Formula  Space group  System  Functional  Remark  Result  lab value
YCrO4F  C2/m  neutral Cr-site vacancy (V_Cr), 28 atoms per supercell  DFT-HSE06  -  theoretical largest E_g near the Fermi energy 1.609 eV; theoretical energy separation between the highest filled and lowest empty states 1.400 eV  -
MgZn3S2Se2  R3m  neutral Mg-on-Zn antisite (next to 4 S), 32-atom cell  DFT-HSE06  -  theoretical largest E_g near the Fermi energy 2.747 eV; theoretical energy separation between the highest filled and lowest empty states 2.747 eV  -
SrGe2As2  -  neutral Sr-site vacancy (V_Sr) in a sheet, 35 atoms per supercell  HSEsol  -  theoretical largest E_g near the Fermi energy 0.821 eV  -
Pb2Bi2S3Po2  P-3m1  -  vdW-DF-cx  -  theoretical largest E_g near the Fermi energy 0.255 eV; theoretical energy separation between the highest filled and lowest empty states 0.255 eV  -
Mg2SnSiN4  P21  As dopant on a N site (As_N) (site 4 of 4), site fraction 1/16  DFT-HSE06  -  theoretical largest E_g near the Fermi energy 2.625 eV; theoretical energy separation between the highest filled and lowest empty states 2.625 eV  -
Cu2CrSe4  -  Al substituting for Cu in a sheet, 1 in 8  HISS  doubtful  theoretical largest E_g near the Fermi energy 0.642 eV; theoretical energy separation between the highest filled and lowest empty states 0.467 eV  -
ScAlO3 perovskite  Pnma  Ba dopant on a Sc site (Ba_Sc), site fraction 1/8  DFT-HSE06  -  theoretical largest E_g near the Fermi energy 5.226 eV; theoretical energy separation between the highest filled and lowest empty states 0.665 eV; total spin magnetic moment of the cell 1 μ_B; largest local magnetic moment (spin contribution) 0.279 μ_B  -
Ba3Ru2NiO9  P-3m1  -  PBEsol0  not the ground state  theoretical largest E_g near the Fermi energy 2.473 eV; theoretical energy separation between the highest filled and lowest empty states 2.473 eV; largest local magnetic moment (spin contribution) 2.074 μ_B  -
MgCd3Te4  I-42m  neutral Te vacancy, 32-atom cell  MN15  -  theoretical largest E_g near the Fermi energy 2.503 eV; theoretical energy separation between the highest filled and lowest empty states 2.503 eV  -
MgCd7Se3Te5  Cm  neutral Te vacancy (site 1 of 4), 32-atom cell  r2SCAN-L  -  theoretical largest E_g near the Fermi energy 1.267 eV; theoretical energy separation between the highest filled and lowest empty states 1.267 eV  -
RbAlSbH  R3m  neutral H vacancy, 32-atom cell  DSH  -  theoretical largest E_g near the Fermi energy 1.142 eV; theoretical energy separation between the highest filled and lowest empty states 1.142 eV; total spin magnetic moment of the cell 1 μ_B; largest local magnetic moment (spin contribution) 0.205 μ_B  -
CsH  P-6m2  neutral Cs vacancy, 36-atom cell  WC  doubtful: the moment doesn't fit the electron count, so bands are partly filled on this k-mesh  theoretical largest E_g near the Fermi energy 2.688 eV; theoretical energy separation between the highest filled and lowest empty states 0.000 eV  CsH (Fm-3m): band gap = 4.4 eV (at zero pressure)
ZrPd2O6  P-31m  Ir dopant on a Pd site (Ir_Pd), site fraction 1/6  DD-r2SCANH  doubtful: the run may have ended in a false, metastable or unconverged electronic or spin state  theoretical largest E_g near the Fermi energy 0.644 eV; theoretical energy separation between the highest filled and lowest empty states 0.000 eV; largest local magnetic moment (spin contribution) 0.655 μ_B  -
Cs3CdBr5  I4/mcm  -  DFT-r2SCAN  -  theoretical largest E_g near the Fermi energy 3.683 eV; theoretical energy separation between the highest filled and lowest empty states 3.683 eV  -
Be2HgZnS4  Cm  neutral Zn on the Be site (Zn_Be) (site 1 of 2), 32 atoms per supercell  DFT-r2SCAN  -  theoretical largest E_g near the Fermi energy 2.143 eV; theoretical energy separation between the highest filled and lowest empty states 2.143 eV  -
In5GaSb6  Cm  As dopant on a Sb site (As_Sb) (site 4 of 6), site fraction 1/18  DFT-HSE06  -  theoretical largest E_g near the Fermi energy 0.325 eV; theoretical energy separation between the highest filled and lowest empty states 0.325 eV  -